reactant complex (RC) for the insertion reaction NbF5 + SiCl2 → Nb(SiCl2F)F4 in the gas phase, multiplicity: singlet by ωB97X-D3(BJ) → Nb-F distance (bond that the reaction breaks) 2.15 Å, Nb-F Mayer bond order (bond that the reaction breaks) 0.31, Nb-Si distance (bond that the reaction forms) 3.35 Å, Nb-Si Mayer bond order (bond that the reaction forms) 0.04, Si-F distance (bond that the reaction forms) 1.78 Å, Si-F Mayer bond order (bond that the reaction forms) 0.65
orthorhombic SrIrIn4 in Pmma, r2SCAN-optimized geometry with lattice parameters b < c < a by r²SCAN + Boltzmann transport with a constant relaxation time (remark: this method missed its lab check on Hall coefficients for a constant mean free path) → ordinary weak-field Hall coefficient at 295 K (negative if electron-like) (field along a) 9.97 ×10⁻¹⁰ m³/C, ordinary weak-field Hall coefficient at 295 K (negative if electron-like) (field along b) 11.1 ×10⁻¹⁰ m³/C, ordinary weak-field Hall coefficient at 295 K (negative if electron-like) (field along c) 6.54 ×10⁻¹⁰ m³/C, ordinary weak-field Hall coefficient at 295 K (negative if electron-like) (averaged over directions) 9.20 ×10⁻¹⁰ m³/C